An In atom (with a share of the trapped electrons; neighbours O at 2.16, 2.18, 2.32 and 2.36 Å; nearest metal In at 2.90 Å; 5.51 Å from the defect) at interstitial H (charge -1; as a hydroxyl; nearest metals In at 2.6 Å, In at 2.6 Å, Zn at 2.7 Å, Zn at 2.8 Å and Zn at 3.0 Å) in amorphous oxide with a metal composition of In:Ga:Zn = 2:1:2 was studied in LAK on r2SCAN geometries (remark: such values missed their lab check, which had only other elements; a learned potential made the glass; it may ionize in a larger cell; metals trap two of the electrons, and in HSE06 such forms are almost never as stable as charge +1; includes a lasting rearrangement of the glass), where its quadrupole coupling C_Q of ¹¹⁵In equals 171 MHz and its field-gradient asymmetry η equals 0.77.

Within r²SCAN, an In atom (bonded to 5 O; to 6 O without the defect; 2.17 Å from the defect) at an O vacancy (charge +2; the missing O was bonded to 2 In, 1 Ga and 1 Zn; nearest metals Ga at 2.1 Å, In at 2.2 Å, In at 2.7 Å, Zn at 2.9 Å and Ga at 3.1 Å) in amorphous InGaZnO4 with a low mass density of 4.75 g cm⁻³ (remark: such values missed their lab check, which had only other elements; a learned potential made the glass; includes a lasting rearrangement of the glass) is found to have a quadrupole coupling C_Q of ¹¹⁵In of 385 MHz and a field-gradient asymmetry η of 0.31.

An In atom (bonded to 5 O and 1 H; to 6 O without the defect; 2.17 Å from the defect) at an O vacancy holding one H (charge +1; as H on metal; the missing O was bonded to 4 In; nearest metals In at 2.2 Å, In at 2.2 Å, In at 2.4 Å, In at 2.6 Å and In at 3.6 Å) in am-In2O3 was studied in HSE06 on r2SCAN geometries (remark: such values missed their lab check, which had only other elements; a learned potential made the glass; includes a lasting rearrangement of the glass), where its quadrupole coupling C_Q of ¹¹⁵In equals 266 MHz.

An In atom (bonded to 6 O; 3.88 Å from the defect) at an O vacancy (charge +2; the missing O was bonded to 2 In and 1 Zn; nearest metals Zn at 2.2 Å, In at 2.3 Å, In at 2.7 Å, Zn at 3.2 Å and In at 3.3 Å) in amorphous oxide with a metal composition of In:Ga:Zn = 5:1:3 was studied in HSE06 on r2SCAN geometries (remark: such values missed their lab check, which had only other elements; a learned potential made the glass), where its quadrupole coupling C_Q of ¹¹⁵In equals 232 MHz.

An In atom (bonded to 6 O; 3.50 Å from the defect) at an O vacancy (charge +2; the missing O was bonded to 3 In and 1 Zn; nearest metals In at 2.1 Å, Zn at 2.5 Å, In at 2.6 Å, In at 2.6 Å and In at 3.5 Å) in amorphous ternary oxide containing indium and zinc in a mole ratio of 1 to 1 was studied in HSE06 on r2SCAN geometries (remark: such values missed their lab check, which had only other elements; a learned potential made the glass; includes a lasting rearrangement of the glass), where its quadrupole coupling C_Q of ¹¹⁵In equals -222 MHz.

An In atom (bonded to 6 O at 2.10 to 2.38 Å) in amorphous oxide with a metal composition of In:Ga:Zn = 3:1:2 (defect-free, quenched sample 4) was studied in HSE06 on r2SCAN geometries (remark: such values missed their lab check, which had only other elements; a learned potential made the glass), where its quadrupole coupling C_Q of ¹¹⁵In equals -259 MHz.

An In atom (bonded to 6 O at 2.17 to 2.22 Å) in amorphous In-Ga-Zn oxide (In:Ga:Zn = 2:2:1) (defect-free, quenched sample 7) was studied in r2SCAN with semicore states (remark: such values missed their lab check, which had only other elements; a learned potential made the glass), where its quadrupole coupling C_Q of ¹¹⁵In equals 67 MHz.

Within r²SCAN, an In atom (bonded to 5 O; 2.85 Å from the defect) at an O vacancy holding one H (charge -1; as H on metal; the missing O was bonded to 3 In and 1 Ga; nearest metals Ga at 2.0 Å, In at 2.3 Å, In at 2.3 Å, In at 2.8 Å and Zn at 3.5 Å) in amorphous oxide with a metal composition of In:Ga:Zn = 3:2:1 (remark: such values missed their lab check, which had only other elements; a learned potential made the glass; it may ionize in a larger cell; metals trap two of the electrons, and in HSE06 such forms are almost never as stable as charge +1; includes a lasting rearrangement of the glass) is found to have a quadrupole coupling C_Q of ¹¹⁵In of 239 MHz and a field-gradient asymmetry η of 0.53.

An In atom (bonded to 6 O at 2.11 to 2.32 Å) in amorphous oxide with a metal composition of In:Ga:Zn = 5:1:6 (defect-free, quenched sample 4) was studied in LAK on r2SCAN geometries (remark: such values missed their lab check, which had only other elements; a learned potential made the glass), where its quadrupole coupling C_Q of ¹¹⁵In equals -195 MHz.

An In atom (bonded to 6 O; 3.60 Å from the defect) at interstitial H (charge -1; as H on metal; nearest metals Ga at 1.6 Å, Zn at 2.4 Å, In at 2.7 Å, In at 3.3 Å and In at 3.3 Å) in amorphous In-Ga-Zn oxide (In:Ga:Zn = 2:1:1) was studied in HSE06 on r2SCAN geometries (remark: such values missed their lab check, which had only other elements; a learned potential made the glass; usually not the lowest form at this charge), where its quadrupole coupling C_Q of ¹¹⁵In equals -179 MHz.

Within r²SCAN, an In atom (neighbours O at 2.05, 2.05, 2.08 and 2.08 Å; nearest metal In at 3.38 Å; 2.23 Å from the defect) at an O vacancy (charge +2; the missing O was bonded to 3 In and 1 Ga; nearest metals In at 2.2 Å, Ga at 2.3 Å, In at 2.3 Å, In at 2.8 Å and Ga at 3.1 Å) in amorphous ternary oxide containing indium and gallium in a mole ratio of 3 to 1 (remark: such values missed their lab check, which had only other elements; a learned potential made the glass) is found to have a quadrupole coupling C_Q of ¹¹⁵In of 400 MHz and a field-gradient asymmetry η of 0.21.

An In atom (bonded to 6 O; 3.72 Å from the defect) at interstitial H (charge -1; as H on metal; nearest metals Zn at 1.7 Å, In at 2.3 Å, In at 2.4 Å, In at 2.5 Å and In at 3.0 Å) in amorphous oxide with a metal composition of In:Ga:Zn = 4:1:1 was studied in HSE06 on r2SCAN geometries (remark: such values missed their lab check, which had only other elements; a learned potential made the glass; usually not the lowest form at this charge; includes a lasting rearrangement of the glass; the sign means little, as η is near 1), where its quadrupole coupling C_Q of ¹¹⁵In equals -111 MHz.

An In atom (bonded to 6 O at 2.07 to 2.59 Å) in amorphous ternary oxide containing indium and gallium in a mole ratio of 1 to 1 (defect-free, quenched sample 2) was studied in r2SCAN with semicore states (remark: such values missed their lab check, which had only other elements; a learned potential made the glass), where its quadrupole coupling C_Q of ¹¹⁵In equals -269 MHz.

An In atom (bonded to 5 O; 3.67 Å from the defect) at an O vacancy holding two H (charge +2; as one H on metal and a hydroxyl; the missing O was bonded to 2 In, 1 Ga and 1 Zn; nearest metals In at 2.1 Å, Zn at 2.2 Å, In at 2.2 Å, Ga at 2.4 Å and Ga at 3.7 Å) in amorphous In-Ga-Zn oxide (In:Ga:Zn = 10:1:1) was studied in HSE06 on r2SCAN geometries (remark: such values missed their lab check, which had only other elements; a learned potential made the glass; the sign means little, as η is near 1), where its quadrupole coupling C_Q of ¹¹⁵In equals 177 MHz.

Within LAK on r2SCAN geometries, an In atom (bonded to 6 O at 2.06 to 2.32 Å) in amorphous In-Ga-Zn oxide (In:Ga:Zn = 4:2:3) (defect-free, quenched sample 3) (remark: such values missed their lab check, which had only other elements; a learned potential made the glass) is found to have a quadrupole coupling C_Q of ¹¹⁵In of -297 MHz.

An In atom (bonded to 5 O; 3.36 Å from the defect) at an O vacancy holding one H (charge -1; as H on metal; the missing O was bonded to 1 In and 3 Zn; nearest metals Ga at 1.5 Å, In at 1.8 Å, Zn at 2.5 Å, Zn at 2.6 Å and Zn at 3.3 Å) in amorphous oxide with a metal composition of In:Ga:Zn = 1:1:4 was studied in r²SCAN (remark: such values missed their lab check, which had only other elements; a learned potential made the glass; metals trap two of the electrons, and in HSE06 such forms are almost never as stable as charge +1), where its quadrupole coupling C_Q of ¹¹⁵In equals -161 MHz and its field-gradient asymmetry η equals 0.78.